r2SCAN gives polar orthorhombic (Pca21) ZrO2 with Ti on 3.12% of the cation sites (stress-free, one quasi-random Zr31TiO64 cell, single domain, axis 1 the long one and 3 along the polarization as counted from fluorite) (remark: not checked against measurements) a stiffness tensor element c<sub>44</sub> of 84 GPa, a stiffness tensor element c<sub>55</sub> of 76 GPa and a stiffness tensor element c<sub>66</sub> of 117 GPa.
HSE06 predicts that a dangling bond on twofold Si-coordinated N with H added near the Si<sub>3</sub>N<sub>4</sub>/Si(001) interface (4.2 Å deep in a-Si<sub>3</sub>N<sub>4</sub>, measured from interface 2) (remark: one site in one model) has a net spin moment of the cell at charge 0 of 0.00 μ_B.
r2SCAN+rVV10//rev-vdW-DF2 gives H<sub>2</sub>/t-WSi<sub>2</sub>(112) (Si-terminated) (remark: the same calculation in rev-vdW-DF2 missed its lab check on binding energies) a harmonic Gibbs free energy of adsorption at 10 Pa and 200 °C of 0.62 eV, a harmonic Gibbs free energy of adsorption at 10 Pa and 300 °C of 0.75 eV and a harmonic Gibbs free energy of adsorption at 10 Pa and 400 °C of 0.88 eV.
LC-ωPBE-D3(BJ)/SMD//B3LYP-D4 gives the aqueous cleavage of the Si-O bond of Si(OH)2-O in the ring Si(OH)2O(Si(OH)2O)3 (a cluster model of SiO2) by HF2⁻ (3 additional explicit water molecules, 1 M etchant, associative mechanism) (remark: this method missed its lab check) a ΔG of the product complex vs. separated reactants (25 °C) of -15.7 kJ/mol.
PBEsol predicts that the band of the torsion of OH bonded to Hf (mixed with the motion of the slab's own bonds; one mode per cell) at the reacting site before the step O-H* + MoO2Cl2 → O-MoO2Cl* + HCl on HfO<sub>2</sub>(-111) (monoclinic, hydroxylated, terminal OH 2.3/nm², bridging OH 2.3/nm²) (slab model with a cell area of 1.3 nm²) (remark: such values missed their lab check in r2SCAN+rVV10; less sure, as it couples to atoms that were held) has a harmonic wavenumber of 553 1/cm.
ωB97M-V//ωB97X-D3(BJ) predicts that gas-phase fragmentation of the ZrF<sub>3</sub>(NH<sub>2</sub>)⁻ anion to F⁻ and neutral ZrF<sub>2</sub>(NH<sub>2</sub>) (remark: not checked against measurements) has an energy of dissociation at 0 K of 3.56 eV.
rev-vdW-DF2 gives the reaction Ir(MeCp)(cod)* → Ir(MeCp)* + cod* on Ir(211) (cod: 1,5-cyclooctadiene) (remark: this method puts whole depositions too far uphill) a Δ<sub>r</sub>E for separately adsorbed species of -1.41 eV.
r2SCAN-D4/SMD//B3LYP-D4 predicts that the attack of H<sub>3</sub>PO<sub>4</sub> on Sn(OH)<sub>3</sub>-OSn(OH)<sub>2</sub>CH<sub>3</sub> (a cluster representing a tin-oxo resist) that breaks the Sn–O bond in water (pathway with the entering group first bound to the metal, at 1 M etchant with 3 more explicit waters) (remark: this method missed its lab check; no saddle was found, so a constrained structure stands in for it; in ωB97M-V/SMD it lies below a neighboring minimum, so is no barrier from that side; includes the metal's uptake of water; the metal may hold too few waters; forms with a further bridge, which can be much lower, were left out) has a Gibbs free energy change ΔG on going from the separated reactants to the second TS (Sn–O scission) at 25 °C of -51.8 kJ/mol.